- O7SrTi3 in P21/m: r2SCAN meta-GGA average distance d_avg from Sr to the 5 nearest atoms 2.519 Å